Calculated properties

amorphous InGaZnO4 generated with a cooling rate of 270 K/ps, O atom (bonded to 2 In and 1 Ga; 3.28 Å from the defect) at an O vacancy holding one H (charge -1; as H on metal; the missing O was bonded to 2 In and 1 Ga; nearest metals Zn at 1.7 Å, In at 2.0 Å, In at 2.5 Å, Zn at 3.0 Å and Ga at 3.5 Å) by r2SCAN meta-GGA (remark: not checked against measurements; a learned potential made the glass; it may ionize in a larger cell; metals trap two of the electrons, and in HSE06 such forms are almost never as stable as charge +1; without the cell's charged background, about 0.2 eV higher per unit of positive charge; with the core hole its sign may differ) -> O 1s binding energy shift in the initial-state approximation, relative to the O mean in the pristine film 0.13 eV, initial-state chemical shift of the O 1s XPS binding energy from the same atom's defect-free value 0.06 eV
In-Ga-Zn oxide (amorphous, 5:1:3 metal atomic ratio), O atom (bonded to 1 In and 3 Zn; 3.59 Å from the defect) at an O vacancy holding one H (charge +1; as H on metal; the missing O was bonded to 3 In and 1 Zn; nearest metals Zn at 1.6 Å, In at 2.1 Å, In at 2.6 Å, Zn at 3.0 Å and In at 3.0 Å) by r2SCAN meta-GGA (remark: not checked against measurements; a learned potential made the glass; without the cell's charged background, about 0.2 eV higher per unit of positive charge; with the core hole its sign may differ) -> O 1s binding energy shift in the initial-state approximation, relative to the O mean in the pristine film -0.12 eV, initial-state chemical shift of the O 1s XPS binding energy from the same atom's defect-free value -0.35 eV
amorphous In-Ga-Zn oxide (In:Ga:Zn = 2:2:1), O atom (bonded to 2 In and 2 Ga; 3.15 Å from the defect) at interstitial H (charge -1; as H on metal; nearest metals Zn at 1.6 Å, In at 1.9 Å, In at 3.0 Å, Zn at 3.3 Å and Zn at 3.3 Å) by r2SCAN meta-GGA (remark: not checked against measurements; a learned potential made the glass; usually not the lowest form at this charge; includes a lasting rearrangement of the glass; without the cell's charged background, about 0.2 eV higher per unit of positive charge; with the core hole its sign may differ) -> O 1s binding energy shift in the initial-state approximation, relative to the O mean in the pristine film -0.08 eV, initial-state chemical shift of the O 1s XPS binding energy from the same atom's defect-free value 0.12 eV
non-crystalline Ga2O3, O atom (neighbours Ga at 1.84 Å (which has 4 O), Ga at 1.87 Å (4 O), Ga at 2.08 Å (5 O); 3.33 Å from the defect) at an O vacancy (charge +2; the missing O was bonded to 3 Ga; nearest metals Ga at 2.2 Å, Ga at 2.3 Å, Ga at 2.7 Å, Ga at 3.3 Å and Ga at 3.8 Å) by r2SCAN meta-GGA (remark: not checked against measurements; a learned potential made the glass; without the cell's charged background, about 0.2 eV higher per unit of positive charge; with the core hole its sign may differ) -> O 1s binding energy shift in the initial-state approximation, relative to the O mean in the pristine film 0.30 eV, initial-state chemical shift of the O 1s XPS binding energy from the same atom's defect-free value 1.02 eV